[r²SCAN] Co at the Σ5 (210)[001] symmetric tilt grain boundary in bcc Nb, substituting on the most compressed Nb site, one solute atom per 0.98 nm² (remark: this method missed its lab check; the two sides sheared, so it depends on the coverage): segregation energy from a substitutional site in bulk Nb (negative if bound) = -0.42 eV